Formula & Space group & Functional & Remark & Result \\
\hline
K2VO(SeO4)2 & Cc & r²SCAN+U+rVV10 & the magnetic order is undecided & magnetic moment per atom 0.00 μB per atom \\
KAlBi & P4/nmm & r²SCAN & - & formation enthalpy -0.21 eV atom⁻¹ \\
LiMnMoO$_4$F & Cc & HSE & - & HSE06 mean altermagnetic band splitting 0.114 eV \\
ReFe & P4/nmm & r²SCAN & - & rigidity modulus 114 GPa; modulus of elasticity 298 GPa \\
Hf$_7$SiO$_{16}$ & P1 & GW (G0W0@r²SCAN) & - & calculated E$_g$ 6.66 eV \\
(10$\bar{1}$1)-oriented Ti$_2$AlN MAX phase surface & - & r²SCAN & - & surface energy per unit area 2.09 J m-2 \\
Al$_2$RhSe$_5$ & C2/m & r²SCAN+rVV10 & - & magnetic moment per atom 0.00 μB per atom \\
BaGe$_2$O$_4$ & Pnma & r²SCAN & - & ρ 4.72 g/cc; formation energy ΔE$_{cp}$ relative to the most competing phases 76 meV per atom; E$_{coh}$ per atom 5.13 eV atom⁻¹ \\
LuOsPd & Pnma & r²SCAN & - & ρ 14.43 g/cc; formation energy ΔE$_{cp}$ relative to the most competing phases 303 meV per atom; E$_{coh}$ per atom 5.89 eV atom⁻¹; D(E$_F$) 0.56 per eV per atom \\
MoTcP$_2$ & P$\bar{6}$m2 & r²SCAN & - & rigidity modulus 115 GPa; modulus of elasticity 296 GPa \\
NdYSc$_2$O$_6$ & R3 & r²SCAN & - & ρ 5.33 g/cc; formation energy ΔE$_{cp}$ relative to the most competing phases 42 meV per atom \\
Ru$_4$C & P$\bar{3}$m1 & r²SCAN & - & ρ 11.50 g/cc; formation energy ΔE$_{cp}$ relative to the most competing phases 167 meV per atom; E$_{coh}$ per atom 6.39 eV atom⁻¹; D(E$_F$) 0.63 per eV per atom \\